First-principles data

HSE06-D3(BJ)//r2SCAN+rVV10 run on a-SiO2 with a surface OH coverage of 4.1 per nm², reaction O-H* + Ru(tmm)(CO)3 → O-Ru(CO)3(tmm·H)* (Ru(tmm)(CO)3 = tricarbonyl(trimethylenemethane)ruthenium) at a full inhibitor layer of (tert-butyl)(dimethylamino)dimethylsilane (bound by SiMe2(tBu)(NMe2) + H* → SiC6H15* + C2H7N; 2.1 per nm²), less one molecule per cell,, 1.45 nm² surface unit cell (remark: not checked against measurements; from a constrained structure, not a true saddle; one patch of a glass that a learned potential made; the slab has a lower form) finished: transition-state energy relative to the separated reactants = 0.63 eV, ETS − EIS, with the adsorbed state as initial state (IS) = 1.31 eV, increase in TS energy caused by the inhibitor, relative to the uninhibited surface, each at its best site = 0.51 eV
rev-vdW-DF2//r2SCAN+rVV10 run on a-HfO2 with a surface OH coverage of 6.7 per nm², reaction O-H* + MoCl5 → O-MoCl4* + HCl at a full inhibitor layer of 3-hexyne (bound by hexyne + H* → C6H11*; 2.5 per nm²), 1.19 nm² surface unit cell (remark: not checked against measurements; an unconfirmed saddle; one patch of a glass that a learned potential made) finished: transition-state energy relative to the separated reactants = 0.32 eV, increase in TS energy caused by the inhibitor, relative to the uninhibited surface, each at its best site = 1.96 eV
HSE06-D3(BJ)//r2SCAN+rVV10 run on a-Si3N4 surface bearing 4.3 NH2 groups and 4.3 NH groups per nm², reaction [C2H3O2]* + MoO2Cl2 → Cl* + [C2H3O2]MoO2Cl at a full inhibitor layer of acetic acid (bound by AcOH + NH2* → C2H3O2* + NH3; 4.3 per nm²), less one molecule per cell,, 1.16 nm² surface unit cell (remark: not checked against measurements; from a constrained structure, not a true saddle; its edge-sharing tetrahedra may be unusually reactive; one patch of a glass that a learned potential made; the slab has a lower form) finished: transition-state energy relative to the separated reactants = 0.48 eV, ETS − EIS, with the adsorbed state as initial state (IS) = 1.89 eV
HSE06-D3(BJ)//r2SCAN+rVV10 run on a-Al2O3 with a surface OH coverage of 7.2 per nm², reaction [CH3O3S]* + Mo(CO)6 → [CH3O3S]Mo(CO)5* + CO at a full inhibitor layer of methanesulfonic acid (bound by MeSO3H + OH* → CH3SO3* + H2O; 3.6 per nm²), 1.11 nm² surface unit cell (remark: not checked against measurements; one patch of a glass that a learned potential made; the slab has a lower form) finished: transition-state energy relative to the separated reactants = 0.89 eV, ETS − EIS, with the adsorbed state as initial state (IS) = 1.44 eV, ΔE, separated reactants → adsorbed products = 0.39 eV, ΔEr for non-interacting reactants going to non-interacting products = 0.63 eV